Computed values

crystal, system, functional, nearest-neighbour H–Mo spacing (minimum) [angstrom], Q_Bader of solute H [e], expansion normal to the boundary relative to the clean boundary [angstrom]
H at the Σ5 (210)[001] symmetric tilt grain boundary in bcc Mo, "interstitial, 1.13 solute atoms per nm²", r2SCAN, 1.99, -0.51, 0.01